Simulation summary

Hf5NbRu4 [P4/mmm, No. 123], (101) facet, 12.6 Å film | HSE | work function 3.72 eV
MnFe2Ga [Fm-3m], (110) surface, 7.9 Å film | HSE (remark: not the ground state; doubtful) | work function 4.56 eV
AuPt4Sn [P21/m, No. 11], (001) facet, 6.9 Å film | HSE | work function 5.20 eV
Nb2In5, (100) film, about 10 Å thick, with Al for the outermost In | mBEEF | work function 4.08 eV
CeCu2LiP2, thin film exposing the (11-20) face, about 8 Å thick | GGA-PBEsol | work function 3.39 eV
Au3Zr [Pmmn, No. 59], (100) facet, 12.0 Å film | r²SCAN | work function 4.63 eV
AgAlCu [I4mm, No. 107], (100) facet, 6.3 Å film | r²SCAN | work function 3.96 eV
LaIrGe, (001) film, about 10 Å thick (on the ordered crystal's own axes), with Sc for the outermost La | r²SCAN | work function 4.24 eV